Simulation summary

Formula & Space group & Theory & Result \\
\hline
hexagonal Al3Mg6Ba2 & P-62m & DFT (r2SCAN) & number of electrons in occupied 5p states per Ba atom 6.0; centroid of the occupied Ba 5p PDOS (EF = 0) -13.64 eV; number of electrons in occupied 3p states per Al atom 3.5; centroid of the occupied Al 3p PDOS (EF = 0) -1.29 eV \\
Rb3NbF7 & Cm & DFT (r2SCAN) & number of electrons in occupied 4p states per Rb atom 6.0; centre of gravity of the occupied Rb 4p states with respect to the top of the valence band -11.98 eV; number of electrons in occupied 4d states per Nb atom 2.5; centre of gravity of the occupied Nb 4d states with respect to the top of the valence band -5.57 eV; number of electrons in occupied 2p states per F atom 5.6; centre of gravity of the occupied F 2p states with respect to the top of the valence band -6.26 eV \\
monoclinic GaLiBr3 & P21/m & r²SCAN+rVV10 & number of electrons in occupied 4s states per Ga atom 1.1; centre of gravity of the occupied Ga 4s states with respect to the top of the valence band -5.93 eV; number of electrons in occupied 4p states per Ga atom 1.7; number of electrons in occupied 4p states per Br atom 5.4; centre of gravity of the occupied Br 4p states with respect to the top of the valence band -1.90 eV \\
monoclinic Ti(HAsO4)2·H2O & P21/c & r²SCAN+rVV10 & number of electrons in occupied 3d states per Ti atom 1.9; centre of gravity of the occupied Ti 3d states with respect to the top of the valence band -3.10 eV; number of electrons in occupied 1s states per H atom 0.3; centre of gravity of the occupied H 1s states with respect to the top of the valence band -6.16 eV; number of electrons in occupied 4s states per As atom 0.5; centre of gravity of the occupied As 4s states with respect to the top of the valence band -8.50 eV \\
trigonal MoCrAcO6 & P312 & r²SCAN+U & number of electrons in occupied 4d states per Mo atom 3.2; centre of gravity of the occupied Mo 4d states with respect to the top of the valence band -5.44 eV; number of electrons in occupied 2p states per O atom 4.8; centre of gravity of the occupied O 2p states with respect to the top of the valence band -3.45 eV \\
tetragonal Bi2GaNi7As2 & I4/mmm & DFT (r2SCAN) & number of electrons in occupied 3d states per Ni atom 8.9; centroid of the occupied Ni 3d PDOS (EF = 0) -1.97 eV; number of electrons in occupied 4s states per Ga atom 1.3; centroid of the occupied Ga 4s PDOS (EF = 0) -7.57 eV; number of electrons in occupied 4p states per Ga atom 2.6; centroid of the occupied Ga 4p PDOS (EF = 0) -4.04 eV \\
trigonal AuTeSe & P3m1 & r²SCAN+rVV10 & number of electrons in occupied 5d states per Au atom 9.5; centroid of the occupied Au 5d PDOS (EF = 0) -5.00 eV; number of electrons in occupied 5s states per Te atom 1.9; centroid of the occupied Te 5s PDOS (EF = 0) -11.63 eV; number of electrons in occupied 5p states per Te atom 4.0; centroid of the occupied Te 5p PDOS (EF = 0) -3.65 eV \\
tetragonal ZnMg6CaO8 & P4/mmm & DFT (r2SCAN) & number of electrons in occupied 3d states per Zn atom 9.9; centre of gravity of the occupied Zn 3d states with respect to the top of the valence band -4.64 eV; number of electrons in occupied 2p states per O atom 5.5; centre of gravity of the occupied O 2p states with respect to the top of the valence band -2.67 eV \\